First-principles data

cesium copper iridium oxide (Cs2Cu2IrO6) (R-3m), 193Ir nuclear gamma resonance (NGR) spectrum
functional: r2SCAN
nuclear quadrupole splitting of Ir: -2.72 mm/s
main component V_zz of the EFG tensor at Ir: -17.6 ×10²¹ V/m²
EFG asymmetry parameter η at the Ir site: 0.00

Mg4RhPt2Au (R-3m), 197Au Mössbauer spectrum
functional: r2SCAN
nuclear quadrupole splitting of Au: 0.24 mm/s
main component V_zz of the EFG tensor at Au: 2.28 ×10²¹ V/m²
EFG asymmetry parameter η at the Au site: 0.00